First-principles data

We ran optB86b-vdW on a bilayer of GaSe-type Ga2SSe (Se-Ga-Ga-S from the bottom) on GaS midway between AbbA BccB and AbbA CaaC stacking (atomic planes listed from the bottom, A/B/C for anions, layers strained to share one in-plane unit cell) (remark: not checked against measurements) and found that its Δφ (electrostatic potential in vacuum, above minus below) is -244.9 mV.